A sheet of W2TaMoSe8 was studied in SevenNet-l3i5 (machine-learned potential), where its energy of formation equals -0.66 eV per atom.

Zn2TeSe (No. 115) was studied in HSE06@PBE, where its computed widest gap near the Fermi level equals 1.876 eV and its computed gap between filled and empty levels equals 1.876 eV. In experiments on ZnSe0.5Te0.5 (alloy, F-43m), the band gap is 2.12 eV.

A two-dimensional crystal of TaNb2Se6 (No. 12) (1-layer) was studied in PBE+D3(BJ), where its cleavage energy equals 0.65 J/m².

Within MS2, disilicon dinitride oxide(010) (No. 36) (slab thickness = 11.1 Å) is found to have an electron affinity of 3.28 eV.

Y2AsPO8 (I-4m2) was studied in LDA, where its bulk modulus equals 158 GPa.

InGaP2 (Cm) was studied in PBE+D3 (remark: doubtful: it includes the strain energy of another functional's geometry), where its energy of mixing from GaP and InP in the P63mc structure equals 10.36 meV/atom.

Within HSE06, a neutral Te-on-Cd antisite (next to 1 S, 1 Se and 2 Te) in Cd4S2SeTe (No. 6) (32-site supercell) is found to have a computed widest gap near the Fermi level of 0.410 eV.

A two-dimensional crystal of HfSnZr2O8 was studied in optB88-vdW, where its computed band gap equals 2.35 eV.

Li2ZnSiGeO6 (P2) was studied in rigid-ion Morse (force field), where its volume equals 13.7 Å³ per atom.

Within PBE, Ga2AlP2As(010) (No. 8) (slab thickness = 7.8 Å) is found to have a computed smallest direct gap of 1.391 eV.

Ca2SiCO6 (No. 155) was studied in MACE-MPA-0 (machine-learned potential), where its energy of formation equals -2.63 eV per atom.

Within PBEsol, a two-dimensional crystal of Mo4SeS5Te2 (remark: doubtful) is found to have an electron affinity of 3.95 eV.

Within r2SCAN, Hf3ZrMo2N6 (No. 146) is found to have a lattice constant a of 5.245 Å and a lattice constant c of 17.21 Å.

Within PBEsol, Ru2Ni2Cu(001) (No. 12) (slab thickness = 5.4 Å) is found to have a density of states within about 0.2 eV of the Fermi level of 2.217 states/eV per atom.

Within r2SCAN, the (11-20) surface of SrZn2Sb2 (P-3m1) (4.5 Å film) (remark: doubtful: it includes the strain energy of another functional's geometry) is found to have a surface energy of 0.45 J/m².

WTeMoO9 (No. 156) was studied in PBEsol, where its energy of formation equals -1.67 eV per atom.